{"compound": "gaseous AuCl(CNMe)", "system": "name: chloro(methyl isocyanide)gold", "method": "ωB97X-D3(BJ)", "R_Au–Cl [Å]": 2.253, "Au(center)–C(ligand) distance [Å]": 1.935, "C–Au–Cl angle [°]": 180}